First-principles data

Calculations on a neutral H interstitial in YHfSb (P4/nmm) (24-atom cell) with MS-B86bl yield a DOS within ~0.4 eV of EF of 0.708 states/eV per atom.
Calculations on orthorhombic RhNbAs (Pnma) with PBEsol yield a DOS within ~0.4 eV of EF of 0.687 states/eV per atom, a GH of 76.59 GPa, a Hill Young's modulus EH of 206.6 GPa, a highest zone-center phonon frequency of the computed cell of 279.4 cm⁻¹, a Poisson's ratio (Voigt–Reuss–Hill average) of 0.349 and a vL (polycrystal) of 5.764 km s⁻¹.
With v2-sregTM, we obtain for Sn substituting for Nb (site 2 of 4) in Nb6WIr (Amm2) (8.33% Sn) a DOS within ~0.4 eV of EF of 0.760 states/eV per atom.
Calculations on Nb_W in rhombohedral WSi₄C₅ (R3m) (1 of 4 replaced) with PBEsol yield a DOS within ~0.4 eV of EF of 0.229 states/eV per atom.
Calculations on Ba3Ga2Al3 (P63/mmc) with PBEsol yield a DOS within ~0.4 eV of EF of 0.470 states/eV per atom.
Calculations on rhombohedral Ni₃PdCo₃ (R3) with r²SCAN+rVV10 yield a DOS within ~0.4 eV of EF of 0.978 states/eV per atom, a spin polarisation near the Fermi level of -73.76 % and a largest local magnetic moment (spin contribution) of 2.012 Bohr magnetons.
With LDA, we obtain for monoclinic Al₂CuZr (C2/m) a DOS within ~0.4 eV of EF of 0.332 states/eV per atom.
With MVS, we obtain for a neutral Al-on-Cu antisite (site 2 of 2) in Ru2Cu3Al10 (P-1) (30-atom cell) a DOS within ~0.4 eV of EF of 0.354 states/eV per atom.